Within HSE06, PbNa2Cl6 [R-3] is found to have a calculated minimum vertical gap between the valence and conduction bands of 2.91 eV.